Calculated properties

Compound; Space group; Case; Functional; Remark; Result
wurtzite aluminum nitride; P6₃mc, No. 186; complex of beryllium at the aluminum position and germanium at the aluminum position, charge +1, spin 1/2, about C1 symmetry, nucleus: Be with 3 N at 1.70 to 1.77 Å, part of the defect, 2.56 Å from the atom with the most spin; HSE06; -; spin-up minus spin-down p occupation in the atom's PAW sphere -0.001 electrons
c-indium oxide; -; complex of magnesium at the indium position and nitrogen at the oxygen position, defect charge +2, spin quantum number 1, In lattice site coordinated to 6 O, ⟨d⟩ = 2.19 Å, point symmetry approx. C1; PBEsol on HSE06 geometries; -; "spin population summed over all In atoms 0.07 electrons; spin population summed over all Mg atoms 0.01 electrons; spin population summed over all N atoms 1.14 electrons; spin population summed over all O atoms 0.78 electrons"
a single Ni adatom on Ta(110) under 3% of biaxial compression; -; -; r2SCAN+rVV10; not checked against measurements; hopping diffusion barrier E_hop along the lowest-barrier direction 0.468 eV
a-InGaZnO (In:Ga:Zn = 2:3:1); -; "In atom (bonded to 5 O; 3.98 Å from the defect) at an O vacancy (charge +2; the missing O was bonded to 1 In and 2 Ga; nearest metals Ga at 2.0 Å, In at 2.0 Å, Ga at 3.0 Å, Ga at 3.1 Å and Ga at 3.5 Å)"; HSE06 on r2SCAN geometries; "such values missed their lab check, which had only other elements; a learned potential made the glass"; C_Q(¹¹⁵In) 165 MHz
gaseous Co(vtms)(CO)(NO); -; name: carbonyl(nitrosyl)(vinyltrimethylsilane)cobalt; B2GP-PLYP-D3(BJ)//ωB97X-D3(BJ); "not checked against measurements; the double hybrid and the other functionals disagree"; "vertical electron affinity EA_v -0.30 eV; adiabatic electron affinity (EA_a) 0.38 eV"
TiC; Fm-3m; added Sn atom, having taken the site of one C, which it pushed off; r²SCAN; -; "Bader charge on Sn -0.01 e; Sn site moment, m(Sn) 0 Bohr magnetons; V_rel 26.2 Å3; shortest tin-carbon distance 2.15 Å; shortest tin-titanium distance 2.42 Å"
free-standing (001) slab of tetragonal (P42/nmc) ZrO₂ with 4 cation layers; -; Miller indices referred to a 3.6 × 3.6 × 5.2 Å cell, 2 H₂O adsorbed per 26 Å² surface cell on each side; r2SCAN+rVV10; "not checked against measurements; it may have no barrier to the lower form; only metastable"; effective coordination number (ECoN) of cation layer 1, counted from the surface (average of the two surfaces) 6.4
aqueous cleavage of the In-O bond of In(OH)2(H2O)-OSn(OH)3 (a cluster model of an oxide of In, Ga, Zn or Sn, such as IGZO or ITO) by H2O2 (keeping its O-O bond); -; pathway with the entering group first bound to the metal, at 1 M etchant with 3 more explicit waters; r2SCAN-D4/SMD//B3LYP-D4; "this method missed its lab check; the change with temperature is unreliable; the metal has fewer neighbors than in many solids, so may react far more easily than its film; the metal may hold too few waters; ωB97M-V's barriers on metals are below measured ones; forms with a further bridge, which can be much lower, were left out"; log10 of the pseudo-first-order Eyring rate constant per bond in s⁻¹ at 80 °C and 1 mol/L etchant 5.6
amorphous SiO₂ network averaging 1/6 OH group per Si atom (model stoichiometry Si₃₆O₇₅H₆); -; reaction Si-OH + CH3OH → Si-OCH3 + H2O of one molecule with one Si-OH bond, at one 1.61 Å bond picked as typical, with the attacked Si bonded to 4 O, and the leaving O to 1 H and 1 Si at an angle of 123° to the bond, in the product; r2SCAN+rVV10; the glass is a bond-switching model; Si(attacked)–O(molecule) distance 1.60 Å
cubic dysprosium oxide (Dy₂O₃); Ia3̄, No. 206; platinum at the dysprosium position, Wyckoff position 24d, coordinated by 6 O at an average distance of 2.28 Å; DD-RSH-CAM; a charge may not be stable; spectral width of the emission at T = 300 K (h⁺ capture, initial q = 0) 0.84 eV
cubic trinickel aluminide (Ni₃Al); Pm3̄m, No. 221; I bound to the Al vacancy, I coordinated by 12 Ni; r²SCAN; run without spin, though r2SCAN would give the crystal moments; "shortest iodine-nickel distance 2.56 Å; off-center displacement of I from the vacancy at the nearest ideal Al site 0.00 Å"
perovskite-type SrTiO₃/SrZrO₃ superlattice with (001) interfaces; -; 3/1 cation-layer stacking, stress-free; GGA-PBEsol; not checked against measurements; excess energy over a mechanical mixture of 0.75 perovskite SrTiO₃ and 0.25 perovskite SrZrO₃ 46.9 meV per formula unit
gaseous Rh(OAc); -; name: (acetato)rhodium; G0W0@ωB97X-D3(BJ)//ωB97X-D3(BJ); not checked against measurements; "electron binding energy of occupied level 7, numbered downward from the highest with degenerate levels taken together 10.6 eV; electron binding energy of occupied level 8, numbered downward from the highest with degenerate levels taken together 10.9 eV; electron binding energy of occupied level 9, numbered downward from the highest with degenerate levels taken together 10.9 eV; electron binding energy of occupied level 10, numbered downward from the highest with degenerate levels taken together 11.5 eV; electron binding energy of occupied level 11, numbered downward from the highest with degenerate levels taken together 11.6 eV; electron binding energy of occupied level 12, numbered downward from the highest with degenerate levels taken together 13.4 eV"
initially bare GaAs(110), after adsorbing 4.4 F per nm²; -; removal of one surface atom as GaF3(g), 1.35 nm² cell; rev-vdW-DF2//r2SCAN+rVV10; "not checked against measurements; a rebuilt layer, which a real surface needn't reach; an upper bound"; lowest removal energy found among the sites, with any ligands supplied by the surface 3.04 eV
As vacancy near the interface of Al₂O₃ on As-terminated In₀.₅Ga₀.₅As(001); -; at 6.8 Å into In₀.₅Ga₀.₅As off interface 1, the As-terminated In₀.₅Ga₀.₅As (001) upper face bordering Al₂O₃, with bonds to 2 Ga and 2 In; r²SCAN; "one site in one model; one charge is only metastable; includes a wider rearrangement of the stack; the same calculation in HSE06 missed its lab check"; defect transition level (-1/-2) above EV of In₀.₅Ga₀.₅As 0.79 eV
layered hexagonal (held flat) AlN with Mg on 25% of the cation sites and Hf on 25% of the cation sites, with the dopants filling adjacent basal planes in turn; -; Al₂₄Mg₁₂Hf₁₂N₄₈ supercell, zero stress; GGA-PBEsol; not checked against measurements; energy above the wurtzite phase -9.4 meV per formula unit